Calculated properties

r²SCAN run on TiIrPdAl in F-43m finished: DOS at E_F = 0.58 per eV per atom
r²SCAN+rVV10 run on Y5Sb3 in Pnma finished: DOS at E_F = 0.67 per eV per atom
r²SCAN run on Au5Ag in Cm finished: DOS at E_F = 0.28 per eV per atom
r²SCAN run on GaPdHf2 in Amm2 finished: DOS at E_F = 0.79 per eV per atom